Calculated properties

r²SCAN gives C-site P impurity at the basal 90° Shockley partial dislocation with Si core in SiC (space group P6₃mc) (4H polytype, Burgers vector 1/3⟨1-100⟩, line along ⟨11-20⟩, glide plane (0001), core structure: glide set, with the single-period reconstruction, one defect per 12.3 Å of line) a dNN(P), bulk, q = +1 of 2.15 angstrom and a q_Löwdin(P), bulk, defect charge +1 of -0.11 e.